DFT results

## tetragonal La-Pt-Ag-Sn compound La<sub>2</sub>Pt<sub>3</sub>AgSn<sub>4</sub> [P-4m2], neutral Pt vacancy (V<sub>Pt</sub>) (5-fold site), 30-atom supercell
DFT (r2SCAN) results
average outward displacement of the defect's nearest neighbors: -0.185 Å
largest atomic shift in the host crystal: 0.451 Å

## tetragonal Mn-Fe-Ni compound MnFe<sub>2</sub>Ni [P4mm], (110) face, 5.2 Å slab
HISS results
theoretical bandgap: 0.00 eV

## hexagonal ordered Cs<sub>2.5</sub>K<sub>0.5</sub>Bi [P-6m2], Na on the K site (Na<sub>K</sub>), 1 in every 4 substituted
DFT (r2SCAN) results
substitutional energy: 0.22 eV

## PtAl3 [Pnma], (100) surface, 3.4 Å film
mBEEF results
remark: doubtful: it includes the strain energy of another functional's geometry
surface energy: 1.21 J m-2